First-principles data

Formula & Case & Theory & Remark & Result \\
\hline
reaction chain-C6* → CCCCC* + C* on Al/Rh-terminated RhAl(110) & chain-C6: a chain of bare carbon atoms & r2SCAN+rVV10//rev-vdW-DF2 & not checked against measurements & reaction energy (each species adsorbed separately) 1.35 eV \\
a single Mo adatom on Mo(110) with Bi in a quarter of its top layer & - & DFT (PBEsol) & not checked against measurements; the adatom is metastable, as it's lower once it enters or rearranges the surface; it may sink or react before it hops; the adatom is partly embedded, or the surface buckles under it; the added element's arrangement is assumed & hopping diffusion barrier in the easiest direction 1.353 eV; hopping diffusion barrier in the second easiest direction 1.353 eV; barrier for exchange with a surface atom 0.354 eV \\
gas-phase ion-pair formation e⁻ + IrCp(CO)2 → IrCp(CO)⁻ + CO⁺ + e⁻ & - & PBE0-D3(BJ)//ωB97X-D3(BJ) & not checked against measurements & thermochemical threshold energy at 0 K 15.52 eV \\
gaseous NH2Br⁻ & doublet, in loosely held pieces, anion of: bromoamine & ωB97X-D3(BJ) & - & harmonic wavenumber (mode 1 of 6 in ascending order) 131 cm-1; harmonic wavenumber (mode 2 of 6 in ascending order) 216 cm-1; harmonic wavenumber (mode 3 of 6 in ascending order) 413 cm-1; harmonic wavenumber (mode 4 of 6 in ascending order) 1572 cm-1; harmonic wavenumber (mode 5 of 6 in ascending order) 3309 cm-1; harmonic wavenumber (mode 6 of 6 in ascending order) 3445 cm-1 \\
electron-impact ion-pair formation from gas-phase CoFCl giving CoCl⁺ and F⁻ & - & B2GP-PLYP-D3(BJ)//ωB97X-D3(BJ) & not checked against measurements & thermochemical threshold energy at 0 K 10.39 eV \\
gas-phase ion-pair formation e⁻ + SnMeF2 → SnMeF⁺ + F⁻ + e⁻ & - & r2SCAN-D4//ωB97X-D3(BJ) & not checked against measurements & thermochemical threshold energy at 0 K 8.99 eV \\
single Mo adatom on the Ta(110) surface alloy with 25 at.% Ti in the outermost layer & - & r2SCAN+rVV10 & this method missed its lab check on metal adatoms; the slab's magnetism may be an artefact; the added element's arrangement is assumed & adsorption energy from the free atom (negative if bound) -4.758 eV \\
O in place of N at the 180° domain wall on (11-20) in wurtzite AlN & the armchair inversion boundary, charge +1, one defect per 107 Å² of wall, wall moving held flat & r2SCAN on r2SCAN+rVV10 geometries & not checked against measurements; uncorrected for its images' field, which can attract the wall & barrier for the wall to step through the defect (easier direction) 1.979 eV; barrier for the wall to step through the defect (harder direction) 1.979 eV; highest overall climb for the wall to pass the defect (easier direction) 2.156 eV; highest overall climb for the wall to pass the defect (harder direction) 2.156 eV \\
B- and P-doped silica glass with B:P:Si = 3:2:14 (simulated as Si28B6P4O75) & reaction B-O + HCl → B-Cl + H-O of one molecule with one B-O bond, at one 1.37 Å bond picked for a low transition state, with the attacked B bonded to 3 O, and the leaving O to 1 B and 1 Si at an angle of 127° to the bond, in the product & r2SCAN+rVV10 & the glass is a bond-switching model; the attacked bond doesn't fully break & distance from the attacked B to the leaving O 1.69 Å; distance from the attacked B to the molecule's Cl 1.85 Å; distance from the molecule's Cl to the transferred H 3.08 Å; distance from the leaving O to the transferred H 0.99 Å \\
Co(0001) with a terrace I coverage of 1.2 nm⁻² & etch step *CoI + *I → CoI2(g) (the Co is an adatom, and takes I from the terrace), 0.84 nm² supercell & transition-state theory on RPBE//r2SCAN+rVV10 & not checked against measurements; the products lie above the transition state & log10 of the rate constant of crossing the barrier in s⁻¹ (25 °C) 11.2; log10 of the rate constant of crossing the barrier in s⁻¹ (250 °C) 11.6; log10 of the rate constant of crossing the barrier in s⁻¹ (600 °C) 11.9 \\
iron-doped HfO2 in the polar Pca2_1 phase, Fe on 18.8% of cation sites with compensating V_O on 4.69% of O sites & stress-free, single Hf26Fe6O61 special quasirandom structure, collective polarization reversal through the Pbcm intermediate with oxygen crossing the cation planes & HSE06 on r2SCAN+rVV10 geometries & an electronic state is unsure & calculated band gap (at the transition state) 3.21 eV \\
NH3 adsorbate on the silicon-terminated (111) face of TiSi2 in the C54 structure & - & rev-vdW-DF2 & this method missed its lab check on binding energies & harmonic free energy of adsorption at 10 Pa (200 °C) 0.50 eV; harmonic free energy of adsorption at 10 Pa (300 °C) 0.72 eV; harmonic free energy of adsorption at 10 Pa (400 °C) 0.95 eV \\